Calculated properties

formula	functional	change in stacking fault energy per unit solute concentration [mJ/m² per at.%]	solute-free stacking fault energy [mJ/m²]	solute-induced volume change ΔV per solute atom [Å^3]
In in Ti	r²SCAN	-22.683	349.498	3.718
In-doped Au	r²SCAN	-3.580	32.428	3.155
Fe-doped Ru	r²SCAN	-18.061	702.062	-1.181
Sc-doped Cu	r²SCAN	-2.167	51.074	9.337